Compound	Space group	Method	ΔE (vs. P212121 phase) [meV atom⁻¹]
fluorite-type SiO2	Fm-3m	rigid-ion Morse (force field)	1149